r²SCAN predicts that LaMg2Pd4Zn (R-3m) has a perceptual lightness L* of 82, a CIELAB a* of 4, a CIELAB b* (+ yellow, − blue) of 10 and a C* (CIELAB color) of 11.
r²SCAN predicts that VCo3In2 (P4/mmm) has a perceptual lightness L* of 78, a CIELAB a* of -2, a CIELAB b* (+ yellow, − blue) of -1 and a C* (CIELAB color) of 2.
r²SCAN predicts that LiNiZnGa (F-43m) has a perceptual lightness L* of 74, a CIELAB a* of 7, a CIELAB b* (+ yellow, − blue) of 0.00 and a C* (CIELAB color) of 7.
r²SCAN gives La<sub>4</sub>Pd<sub>2</sub>Sn<sub>5</sub> (C2/m) a perceptual lightness L* of 77, a CIELAB a* of -2, a CIELAB b* (+ yellow, − blue) of 6 and a C* (CIELAB color) of 6.
r²SCAN predicts that HfSn2 (P6222) has a perceptual lightness L* of 80, a CIELAB a* of 1, a CIELAB b* (+ yellow, − blue) of 0.00 and a C* (CIELAB color) of 1.
r²SCAN predicts that Mg15Si (P-6m2) has a perceptual lightness L* of 95, a CIELAB a* of 0.00, a CIELAB b* (+ yellow, − blue) of 0.00 and a C* (CIELAB color) of 0.00.
r²SCAN gives Hf<sub>2</sub>PdGa (Amm2) a perceptual lightness L* of 77, a CIELAB a* of -1, a CIELAB b* (+ yellow, − blue) of 9 and a C* (CIELAB color) of 9.
r²SCAN gives Sc3As2Te (I4/mmm) a perceptual lightness L* of 66, a CIELAB a* of -1, a CIELAB b* (+ yellow, − blue) of -2 and a C* (CIELAB color) of 2.